Calculated properties

Hf2SnO6 (space group P4_2/mnm, no. 136) by HSE06 → net moment 0.00 μB per atom
CsHg2AlSe4 (space group P3121) by r²SCAN → volume 32.0 Å³ per atom